DFT (r2SCAN) predicts that Au7As (#225) has a N_5d(EF) of Au in states/(eV·Au atom) of 0.089, a N_4s(EF) of As in states/(eV·As atom) of 0.039 and a N_4p(EF) of As in states/(eV·As atom) of 0.61.